Computed values

| compound | symmetry | case | theory | remark | result |
|---|---|---|---|---|---|
| VSb3Se8 | R-3m | sheet, 1 layer | r2SCAN meta-GGA | - | density of states within about 0.2 eV of the Fermi level 0.265 states/eV per atom; largest spin moment on one atom 1.810 μB |
| La5Cu4Zn | P4/mmm, No. 123 | (110)-oriented surface, 5.1 Å thick film | DFT (PBEsol) | - | density of states within about 0.2 eV of the Fermi level 1.389 states/eV per atom |
| LaScPt2Zn | I-4m2 | (100) surface, 6.1 Å film | HSE06 hybrid DFT | - | density of states within about 0.2 eV of the Fermi level 0.446 states/eV per atom |
| La2Rh3Ge | P63/mmc, No. 194 | (10-10)-oriented surface, 4.9 Å thick film | HSE06 hybrid DFT | - | density of states within about 0.2 eV of the Fermi level 0.785 states/eV per atom |
| Nb2W2Mo | Fmm2, No. 42 | (010)-oriented surface, 9.0 Å thick film | rev-vdW-DF2 | - | density of states within about 0.2 eV of the Fermi level 0.810 states/eV per atom |
| Nb5CrMn4 | P4/mmm, No. 123 | (110)-oriented surface, 8.6 Å thick film | AM05 | - | density of states within about 0.2 eV of the Fermi level 0.829 states/eV per atom; spin polarisation near the Fermi level -23.81 %; largest spin moment on one atom 2.275 μB |
| Ca3Ni2Sn4 | C2/m, No. 12 | (010)-oriented surface, 4.6 Å thick film | BEEF-vdW | - | density of states within about 0.2 eV of the Fermi level 0.717 states/eV per atom |
| Sc5Ru4Rh | P4/mmm, No. 123 | (110)-oriented surface, 6.7 Å thick film | optB88-vdW | - | density of states within about 0.2 eV of the Fermi level 1.035 states/eV per atom |
| HfNbCSn | - | slab model of the (10-10) surface, ≈8 Å thick, Sn → Ge substitution at the outermost Sn sites | DFT (PBEsol) | - | density of states within about 0.2 eV of the Fermi level 0.664 states/eV per atom |
| Zr3As2 | Pnma, No. 62 | (001)-oriented surface, 10.1 Å thick film | r2SCAN+D3(BJ)-ATM | - | density of states within about 0.2 eV of the Fermi level 0.700 states/eV per atom |
| BaMg2Si2 | I4/mmm, No. 139 | - | MVS | - | density of states within about 0.2 eV of the Fermi level 0.136 states/eV per atom |
| CoCu2 | P2/m | (001) surface, 18.5 Å film | r2SCAN meta-GGA | - | density of states within about 0.2 eV of the Fermi level 0.571 states/eV per atom; spin polarisation near the Fermi level -47.38 %; largest spin moment on one atom 1.987 μB |
| Ta2CN | Cmc21, No. 36 | - | HSE06 hybrid DFT | - | density of states within about 0.2 eV of the Fermi level 0.423 states/eV per atom |
| ordered Hf0.5Zr0.5Ag | P4mm, No. 99 | (110)-oriented surface, 4.8 Å thick film | r2SCAN+SOC | - | density of states within about 0.2 eV of the Fermi level 1.095 states/eV per atom |
| Zn2Ga2Al3 | C2/m, No. 12 | (100)-oriented surface, 11.4 Å thick film | DFT (PBEsol) | - | density of states within about 0.2 eV of the Fermi level 0.386 states/eV per atom |
| YCuSi3 | P2/m | - | OFR2 | - | density of states within about 0.2 eV of the Fermi level 0.196 states/eV per atom |
| CaYAuSn | F-43m, No. 216 | - | DFT-LDA | - | density of states within about 0.2 eV of the Fermi level 0.400 states/eV per atom; mean Fermi velocity 4.589 10⁵ m/s |
| Ca2YZn3 | P4/mmm | - | r2SCAN meta-GGA | - | density of states within about 0.2 eV of the Fermi level 0.618 states/eV per atom |
| RuSn4 | Ccce, No. 68 | (010)-oriented surface, 11.8 Å thick film | MS0 | - | density of states within about 0.2 eV of the Fermi level 0.707 states/eV per atom |
| Ta3Se4 | P63/m, No. 176 | (0001)-oriented surface, 8.5 Å thick film | r2SCAN meta-GGA | - | density of states within about 0.2 eV of the Fermi level 0.729 states/eV per atom |
| Ti8N3O2 | C2/m, No. 12 | (110)-oriented surface, 10.1 Å thick film | DFT (PBEsol) | - | density of states within about 0.2 eV of the Fermi level 0.787 states/eV per atom |
| BaMg | - | slab model of the (101) surface, ≈12 Å thick, Ba → La substitution at the outermost Ba sites | r2SCAN meta-GGA | - | density of states within about 0.2 eV of the Fermi level 1.104 states/eV per atom |
| Ca3PdAl3Ge2 | P-62m, No. 189 | - | WC | doubtful | density of states within about 0.2 eV of the Fermi level 0.408 states/eV per atom |
| Mn2Ga5 | P4/mbm, No. 127 | (100)-oriented surface, 4.3 Å thick film | DFT (PBEsol) | - | density of states within about 0.2 eV of the Fermi level 0.661 states/eV per atom; spin polarisation near the Fermi level -31.39 %; largest spin moment on one atom 2.045 μB |
| SrAu2Ga2Sn | P-3m1, No. 164 | (11-20)-oriented surface, 4.5 Å thick film | r2SCAN+SOC | - | density of states within about 0.2 eV of the Fermi level 0.508 states/eV per atom |
| LaRhSn2 | Cmcm, No. 63 | - | HSE12s | - | density of states within about 0.2 eV of the Fermi level 0.372 states/eV per atom |
| HfTiInN | P-3m1, No. 164 | (10-10)-oriented surface, 8.2 Å thick film | HSE12 | - | density of states within about 0.2 eV of the Fermi level 0.501 states/eV per atom |
| LaSn | - | (001) film, about 13 Å thick | DFT-LDA | - | density of states within about 0.2 eV of the Fermi level 0.872 states/eV per atom |
| SrNbO3 | Pnma | (100) surface, 11.3 Å film | DFT (PBEsol) | - | density of states within about 0.2 eV of the Fermi level 0.377 states/eV per atom |
| Mg4Pt2GaGe | - | slab model of the (11-20) surface, slab thickness of about 11 Å, indexed in the ordered cell, Mg atoms nearest the surface replaced with Hg | HSE06 hybrid DFT | doubtful | density of states within about 0.2 eV of the Fermi level 0.266 states/eV per atom |
| MgLa3Al | Cmcm, No. 63 | - | BLYP | - | density of states within about 0.2 eV of the Fermi level 1.027 states/eV per atom |
| MgLa2Al | Fm-3m, No. 225 | - | HSE06 hybrid DFT | - | density of states within about 0.2 eV of the Fermi level 0.600 states/eV per atom; mean Fermi velocity 3.153 10⁵ m/s |